| formula | symmetry | case | functional | reaction energy for hydrolysis to NH₃ [eV per H₂O] |
|---|---|---|---|---|
| Ca6Ta7N14 | R-3 | anion: N | r²SCAN | -1.92 |